Computed values

GGA-PBEsol run on CdF6GaIn (P312), (0001) biaxial strain, ε = +1.2% (remark: without LO-TO splitting) finished: top zone-centre optical mode = 479 1/cm
GGA-PBEsol run on S2SeTe2Zn5 (R3m), +0.5% [1-100] uniaxial strain finished: lowest ω_opt(Γ) (< 0 if imaginary) = 32.86 1/cm
PET-OMAD-S (machine-learned potential) run on θ-Al2O3 (C2/m) finished: G_VRH = 103.6 GPa, Hill Young's modulus E_H = 262.1 GPa, maximum phonon frequency at Γ (simulation cell) = 812.0 1/cm, ν_VRH = 0.265, longitudinal sound velocity v_l (polycrystalline) = 9.506 km s⁻¹, v_t (polycrystal) = 5.373 km s⁻¹ [measured: Al2O3 (R-3c): Poisson's ratio = 0.25 (engineering ceramic), longitudinal speed of sound = 10.88 km/s (300 K, isotropic average from single-crystal moduli); Al2O3 (phase not stated): shear modulus = 148 GPa (ceramic), Young's modulus = 400 GPa (fiber); Al2O3 (α-corundum structure, R-3c): transverse speed of sound = 6.37 km/s (polycrystal, bulk density 3.972 g/cm3)]
GGA-PBEsol run on Hf2NPd (P63/mmc) finished: stiffness matrix element C33 = 364.8 GPa, stiffness matrix element C44 = 67.26 GPa, ν_VRH = 0.321, longitudinal sound velocity v_l (polycrystalline) = 4.718 km s⁻¹, v_t (polycrystal) = 2.422 km s⁻¹, Debye temperature from elastic wave velocities = 328.4 K
sX-LDA run on Hg2Pb2SSeTe2 (Cmm2) finished: calculated band gap E_g = 0.26 eV
HSE run on AsBiFr4Sb4 (Fmm2) finished: volume = 51.8 A^3/atom
GGA-PBEsol run on LuN2Ti (R-3m) finished: bulk modulus = 238 GPa
PET-OMat-S (machine-learned potential) run on CdSe3TeZn3 (Pmm2), +1.2% [010] uniaxial strain (remark: without LO-TO splitting) finished: top zone-centre optical mode = 209 1/cm
HSE run on RhCu2In (I-4m2) finished: volume = 14.4 A^3/atom
GGA-PBEsol run on Mg3O4V (P2/c) finished: largest single-site spin moment (m_max) = 2.012 μB
rev-vdW-DF2 run on Al2GaInSe3Te (Cm) finished: directionally averaged hole effective mass (harmonic mean) = 0.293 m_e
HSE run on CuGeTe (Pmn21), at the lattice parameters of PdGeTe finished: N(E) within ~0.2 eV of E_F = 0.402 states/eV per atom
MACE-MPA-0+D3(BJ) (machine-learned potential) run on AuClI2K4 (P2/m) finished: bulk modulus = 16 GPa
TPSS run on Cu4TiTe4 (I-42m) (remark: doubtful: it includes the strain energy of another functional's geometry) finished: formation enthalpy = -0.20 eV atom⁻¹
HSE run on AuB4Ba2Pt2Rh (C222) finished: calculated band gap E_g = 0.00 eV
GGA-PBEsol run on ScNiGa (P63/mmc) finished: N(E) within ~0.2 eV of E_F = 0.503 states/eV per atom, G_VRH = 56.94 GPa, Hill Young's modulus E_H = 147.1 GPa, polarization-averaged intraband plasma energy = 4.856 eV, ħω_p,ab = 4.351 eV, ħω_p,c = 5.735 eV